* 4H-SiC in P63mc, vacancy of Si next to interstitial F, 4H polytype, charge -1, spin 1, on the hexagonal site of Si, about Cs symmetry, nucleus: C with 4 Si at 1.87 to 1.90 Å, 2.93 Å from the atom with the most spin: r²SCAN on HSE06 geometries (remark: in a test radical the isotropic part was over 25% off the all-electron value) isotropic ¹³C hyperfine coupling constant 7.48 MHz, b(¹³C) (where A∥ = a + 2b) 1.29 MHz